[LAK on r²SCAN geometries] amorphous InGaZnO₄ quenched at 270 K/ps, O atom (bonded to 3 In at 2.02 to 2.11 Å), pristine structure from quench run 6 (remark: such values missed their lab check; a learned potential made the glass): ¹⁷O quadrupole coupling constant (C_Q) = 4.29 MHz